compound, case, functional, remark, peak absorption cross section at the oxygen K edge (1st peak out of 3) [Mb], X-ray absorption cross-section σ at the 2nd of 3 O K-edge peaks [Mb], O K-edge XANES peak cross-section (peak 3 of 3) [Mb]
InGaZnO4 in a low-density amorphous state at 5.24 g/cm³, "O atom (neighbours Ga at 1.96 Å (which has 5 O), Zn at 2.00 Å (4 O), In at 2.03 Å (5 O)), quenched sample no. 2, free of defects, convolved with a 1 eV broadening function, energies calibrated on the observed peak of ZnO", r2SCAN with half a core hole, not checked against measurements; a learned potential made the glass, 0.71, 0.99, 0.92